V2ScB6 (space group P6/mmm), P6/mmm configuration, 42% heteroatomic pairs by LAK (remark: doubtful: it includes the strain energy of another functional's geometry) => total energy with respect to the P6/mmm configuration with 50% unlike-atom pairs -19.33 meV/atom